Calculated properties

We ran r²SCAN+rVV10 on the band of the bend of OH bonded to Si (mixed with the motion of the slab's own bonds; Si-O stretch of OH bonded to Si; one mode per cell) on trimethylsilylated amorphous SiO2 (2.1 OSiMe3 nm⁻², 2.1 OH nm⁻²) (A_cell = 1.5 nm²) (remark: one small patch, and a learned potential made the glass) and found that its contrib. of named motion to band is 57 %.